DFT results

| compound | symmetry | system | method | remark | Marcus capture barrier (electron capture at charge +2) [eV] | classical capture barrier from the configuration-coordinate curves (hole capture at charge +1) [eV] | Marcus capture barrier (hole capture at charge +1) [eV] |
|---|---|---|---|---|---|---|---|
| β-Si3N4 | P63/m | As on N's site, on the N site with 3 Si neighbours at a mean 1.73 Å, net spin 0 μB at charge +2 and 1 μB at charge +1 | r²SCAN | one charge is never the lowest (negative U); such barriers missed their lab check, and real ones can be far lower | 1.17 | 0.01 | 0.04 |